{"compound": "O/W(110) after exposure to 1 L of O2 at 350 K", "method": "kinetic Monte Carlo on the mean of r2SCAN and BEEF-vdW", "O adatom coverage [ML]": 0.13}
{"compound": "O/Re(0001) after exposure to 1000 L of O2 at 450 K", "method": "kinetic Monte Carlo on r2SCAN (VASP)", "O adatom coverage [ML]": 0.72}
{"compound": "chemisorbed O on 1 ML Pd/Au(111) after dosing 30 L of O2 at 400 K", "method": "kinetic Monte Carlo on BEEF-vdW (Quantum ESPRESSO)", "O adatom coverage [ML]": 0.032}
{"compound": "chemisorbed O on 1 ML Ru/Pt(111) after dosing 24 L of O2 at 350 K", "method": "kinetic Monte Carlo on BEEF-vdW (VASP, hop ceiling: 10)", "O adatom coverage [ML]": 0.71}
{"compound": "O/Pt(111) after exposure to 30 L of O2 at 700 K", "method": "kinetic Monte Carlo on BEEF-vdW (VASP)", "O adatom coverage [ML]": 0.003}
{"compound": "O/Ru(0001) after exposure to 4 L of O2 at 400 K", "method": "kinetic Monte Carlo on the mean of r2SCAN and BEEF-vdW", "O adatom coverage [ML]": 0.31}
{"compound": "oxygen on Pd(111), after 30 L of O2 at 700 K", "method": "kinetic Monte Carlo on BEEF-vdW (VASP)", "O adatom coverage [ML]": 0.003}
{"compound": "O/Zr(0001) after exposure to 1 L of O2 at 450 K", "method": "kinetic Monte Carlo on the mean of r2SCAN and BEEF-vdW", "O adatom coverage [ML]": 0.10}
{"compound": "chemisorbed O on 1 ML Pt/Ir(111) after dosing 3 L of O2 at 400 K", "method": "kinetic Monte Carlo on BEEF-vdW (Quantum ESPRESSO)", "O adatom coverage [ML]": 0.00}
{"compound": "O/Rh(111) after exposure to 100 L of O2 at 250 K", "method": "kinetic Monte Carlo on r2SCAN (VASP)", "O adatom coverage [ML]": 0.35}